α-cristobalite SiO$_2$(101) slab bearing 4.9 single silanols (≡Si-OH) per square nanometer of surface, band of the O-H stretch of OH bonded to Hf (the higher in wavenumber of 2 such; one mode per cell) at the reacting site after the step Hf-O-H* + SiCl4 → Hf-O-SiCl3* + HCl (earlier: HfCl4 binds at O-H and loses Cl as HCl, then H2O replaces the grafted group's Cl with OH, releasing HCl (three times)), computational cell 1.6 nm² in area by rev-vdW-DF2 (remark: not checked against measurements; the product may have lower forms) -> integrated IR absorption intensity per cell, polarised along the surface normal 7.3 km/mol
otherwise H-terminated Si(110), band of the bend of SiH bonded to three Si (6 modes per cell) at the reacting site after the step SiHCl3(g) → SiHCl2* + Cl* (at two bonded surface atoms (bare Si and bare Si)), computational cell 1.3 nm² in area by PBEsol (remark: not checked against measurements; the product may have lower forms) -> integrated IR absorption intensity per cell, polarised along the surface normal 2.4 km/mol